Simulation summary

When a trigonal discandium carbide (01-11) contact to rhombohedral Ga3PO7(11-20) is calculated with r²SCAN+rVV10 with HSE06 band edges (remark: this method failed a lab check: a barrier's change between two metals on one substrate), the Schottky barrier Φn is 0.306 eV and the Schottky barrier Φp is 5.16 eV.
We ran r²SCAN with HSE06 band edges on the BaCu/a-ZrO2 interface (remark: a learned potential made the glass; doubtful) and found that its Schottky barrier Φp is 4.34 eV.
We ran HSE06 with spin–orbit coupling on the interface of GaP0.3125As0.6875 with Ga0.5625Al0.4375As, coherently strained to (001)-oriented GaAs and found that its band offset CBM(Al0.4375Ga0.5625As) − CBM(GaAs0.6875P0.3125) is 0.202 eV, its band offset VBM(GaAs0.6875P0.3125) − VBM(Al0.4375Ga0.5625As) is 0.164 eV, its calculated Eg(GaAs0.6875P0.3125) is 1.55 eV and its calculated Eg(Al0.4375Ga0.5625As) is 1.92 eV.
When the orthorhombic ZrPtGe(001)/orthorhombic silver thioarsenate (010) interface is calculated with r²SCAN+rVV10 (remark: this method failed a lab check: work of separation), the work of interfacial separation is 1.95 J/m².
When P2/c MgWO4(010) on Fm-3m LiI(100) is calculated with r²SCAN+rVV10 with HSE06 band edges, the band offset VBM(MgWO4) − VBM(LiI) is -2.26 eV and the band offset CBM(MgWO4) − CBM(LiI) is -2.41 eV.
When the orthorhombic Cu3Sn(100)/orthorhombic SrCaGe(001) interface is calculated with r²SCAN+rVV10 (remark: this method failed a lab check: work of separation), the work of interfacial separation is 1.40 J/m².
When the fluorite calcium fluoride (111)/cubic rubidium hexachloroplatinate (111) interface is calculated with r²SCAN+rVV10, the work of interfacial separation is 0.359 J/m², the shortest interatomic distance across the interface is 2.61 Å and the interfacial dipole energy is 0.443 eV.
When the 2D heterostructure tin monosulfide/bismuth telluride is calculated with r²SCAN+rVV10 with HSE06 band edges (remark: unreliable, as it has next to no gap; this method failed a lab check: barrier for holes), the band offset VBM(Bi2Te3) − VBM(SnS) is -0.412 eV.
We ran HSE06 with spin–orbit coupling on the interface of Ga0.75In0.25As with Al0.75Ga0.25As0.75P0.25, coherently strained to (001)-oriented GaAs and found that its band offset CBM(Al0.75Ga0.25As0.75P0.25) − CBM(In0.25Ga0.75As) is 0.356 eV, its band offset VBM(In0.25Ga0.75As) − VBM(Al0.75Ga0.25As0.75P0.25) is 0.614 eV, its calculated Eg(In0.25Ga0.75As) is 0.950 eV and its calculated Eg(Al0.75Ga0.25As0.75P0.25) is 1.92 eV.
When the trigonal SrZn2As2(0001)/cubic beryllium selenide (110) interface is calculated with r²SCAN+rVV10, the work of interfacial separation is 0.448 J/m², the shortest interatomic distance across the interface is 2.44 Å and the interfacial dipole energy is -0.292 eV.
We ran r²SCAN+rVV10 with HSE06 band edges on a zircon-type hafnium silicate (110)/tetragonal magnesium fluoride (100) heterostructure, lattice match 2 and found that its band offset VBM(HfSiO4) − VBM(MgF2) is 2.63 eV and its band offset CBM(HfSiO4) − CBM(MgF2) is 0.284 eV.
When a rhombohedral Ti8C5(0001) contact to orthorhombic barium carbonate (001) is calculated with r²SCAN+rVV10 with HSE06 band edges (remark: this method failed a lab check: a barrier's change between two metals on one substrate), the Schottky barrier Φn is 0.481 eV and the Schottky barrier Φp is 5.78 eV.
When a cubic chromium nitride (100)/chalcopyrite copper indium telluride (103) heterostructure is calculated with r²SCAN+rVV10 with HSE06 band edges, the band offset VBM(CrN) − VBM(CuInTe2) is -0.719 eV and the band offset CBM(CrN) − CBM(CuInTe2) is 0.0683 eV.
We ran r²SCAN+rVV10 on Cmcm Ta3N5(110) on Pm-3m Sr3BiN(100) and found that its work of interfacial separation is 1.99 J/m², its shortest interatomic distance across the interface is 1.84 Å and its interfacial dipole energy is 1.85 eV.
We ran r²SCAN+rVV10 with HSE06 band edges on an orthorhombic dicalcium stannide (001)/monoclinic tantalum oxynitride (100) heterostructure and found that its band offset VBM(Ca2Sn) − VBM(TaON) is 2.84 eV and its band offset CBM(Ca2Sn) − CBM(TaON) is 0.138 eV.
We ran r²SCAN+rVV10 on the tetragonal CoGa3(100)/fcc aluminum(100) interface and found that its work of interfacial separation is 2.33 J/m², its shortest interatomic distance across the interface is 2.47 Å and its ΔΦ (CoGa3 relative to Al) is -0.152 eV.
When the orthorhombic magnesium germanium nitride (010)/hexagonal tungsten diselenide (0001) interface is calculated with r²SCAN+rVV10, the work of interfacial separation is 0.355 J/m², the shortest interatomic distance across the interface is 3.06 Å and the interfacial dipole energy is 0.133 eV.
We ran r²SCAN+rVV10 on Fddd BaAu2P4(001) on F-43m ZnS(100), fit 2 and found that its shortest interatomic distance across the interface is 2.21 Å.
When P4/mmm FePt(100) on P3121 Te(10-10) is calculated with r²SCAN+rVV10, the shortest interatomic distance across the interface is 2.62 Å and the interfacial dipole energy is 0.155 eV.
We ran r²SCAN+rVV10 on the orthorhombic dicalcium silicide (011)/monoclinic strontium pyroborate (001) interface and found that its work of interfacial separation is 1.01 J/m², its shortest interatomic distance across the interface is 2.30 Å and its interfacial dipole energy is 1.49 eV.
When the trigonal titanium ditelluride (0001)/rhombohedral RbNdS2(10-14) interface is calculated with r²SCAN+rVV10 (remark: this method failed a lab check: work of separation), the work of interfacial separation is 0.313 J/m².
We ran r²SCAN+rVV10 with HSE06 band edges on F-43m ZnS(110) on F-43m AlSb(110) and found that its band offset VBM(ZnS) − VBM(AlSb) is -1.50 eV and its band offset CBM(ZnS) − CBM(AlSb) is 0.350 eV.
When the 2D heterostructure molybdenum diselenide/copper tungsten sulfide is calculated with r²SCAN+rVV10, the interface binding energy is 14.4 meV Å⁻², the interface spacing is 3.34 Å and the interface dipole potential step is -0.0222 eV.
When the fcc copper(110)/rhombohedral Ag3AsSe3(11-20) interface is calculated with r²SCAN+rVV10, the shortest interatomic distance across the interface is 2.35 Å and the interfacial dipole energy is -0.0130 eV.
We ran r²SCAN+rVV10 on the orthorhombic trinickel boride (001)/fcc copper(111) interface, lattice match 3 and found that its work of interfacial separation is 3.79 J/m², its shortest interatomic distance across the interface is 1.97 Å and its ΔΦ (Ni3B relative to Cu) is 0.209 eV.
When P4/nmm BiOF(001) on Pm-3m BaSnO3(100) is calculated with r²SCAN+rVV10 with HSE06 band edges, the band offset VBM(BiOF) − VBM(BaSnO3) is -1.25 eV and the band offset CBM(BiOF) − CBM(BaSnO3) is 0.371 eV.
We ran r²SCAN+rVV10 on P-3m1 HfSe2(0001) on Pmc21 ScAlN2(110) [wurtzite (10-10)] and found that its work of interfacial separation is 0.530 J/m², its shortest interatomic distance across the interface is 2.96 Å and its interfacial dipole energy is 0.589 eV.
We ran r²SCAN+rVV10 with HSE06 band edges on a fcc actinium(110) contact to tetragonal barium calcium tungstate (112), lattice match 3 (remark: this method failed a lab check: a barrier's change between two metals on one substrate) and found that its Schottky barrier Φn is 0.194 eV and its Schottky barrier Φp is 4.05 eV.
When ruthenium dioxide (110)/monolayer tungsten disulfide is calculated with r²SCAN+rVV10 with HSE06 band edges (remark: this method failed a lab check: a barrier's change between two contacts, against spectra), the Schottky barrier Φn is 1.49 eV and the Schottky barrier Φp is 0.572 eV.
We ran r²SCAN+rVV10 on the bcc sodium(100)/tetragonal Ba2ZrO4(001) interface (remark: this method failed a lab check: work of separation) and found that its work of interfacial separation is 0.647 J/m².
We ran r²SCAN+rVV10 with HSE06 band edges on an orthorhombic strontium bismuth tantalate (100)/orthorhombic iron diphosphide (101) heterostructure and found that its band offset VBM(SrBi2Ta2O9) − VBM(FeP2) is -1.97 eV and its band offset CBM(SrBi2Ta2O9) − CBM(FeP2) is 0.149 eV.
We ran r²SCAN+rVV10 on monolayer SnS2 on Ru(10-11) (remark: the sheet didn't stay whole) and found that its unrelaxed interfacial cleavage energy is 7.33 J/m², its interfacial separation d_int is 1.47 Å, its WF of the contact is 5.06 eV and its E_vac(with sheet) − E_vac(without sheet) is 0.817 eV.